Simulation summary

Si dangling bond back-bonded to two Si and one O near the HfO2/Si(001) interface, 0.6 Å into the Si from interface 2, the lower (001) face of Si against HfO2
functional: hybrid DFT (HSE06)
remark: one site in one model; shallow levels aren't counted
ground-state charge state in the p-type limit (E_F at the Si VBM): 1 e
stable charge state with the Fermi level at the conduction band minimum of Si: -1 e

hydrogenated amorphous silicon carbonitride (a-SiCN:H, 21 at.% H, Si46N32C26H28 cell), reaction Si-H + H2O → Si-OH + H2 of one molecule with one Si-H bond, at one 1.49 Å bond picked for a low transition state and for a low product, with the attacked Si bonded to 1 H and 3 N, and the leaving H to 1 Si
functional: r²SCAN on r²SCAN+rVV10 geometries
remark: barely checked against measurements; the glass is a bond-switching model; this glass's gap and easiest reactions may be those of defects; probably about 0.2 eV too low, to judge by coupled cluster on molecules
TS energy (relative to the isolated molecule and bare glass): 0.98 eV
activation energy E_a from the lowest-energy pre-reaction state at the bond: 1.47 eV

amorphous InGaZnO4, O atom (bonded to 2 In and 1 Ga; 3.98 Å from the defect) at an O vacancy (charge 0; the missing O was bonded to 1 In, 1 Ga and 2 Zn; nearest metals In at 1.7 Å, Ga at 1.7 Å, Zn at 2.4 Å, Zn at 2.8 Å and In at 3.6 Å)
functional: DFT (r2SCAN)
remark: such values missed their lab check; a learned potential made the glass
¹⁷O quadrupole coupling C_Q (eQV_zz/h): 4.60 MHz
quadrupolar asymmetry: 0.50

gas-phase dissociative ionization e⁻ + SiMe2(OH) → SiMe2 + OH⁺ + 2 e⁻
functional: ωB97M-V//ωB97X-D3(BJ)
remark: not checked against measurements
thermodynamic threshold (T = 0 K): 17.15 eV